crystal & symmetry & case & functional & remark & magnetization M [Bohr magnetons per atom] \\
\hline
BaNiO2 & P3121 & spins up-up-down & r²SCAN & - & 0.33 \\
U2NBiS2 & P-4m2 & - & PBEsol+SOC & doubtful & 0.56 \\
CoMn2TaO6 & P1 & - & HSE06 & - & 0.20 \\
Co7 Hf2 & C2/m & - & PBEsol & - & 0.79 \\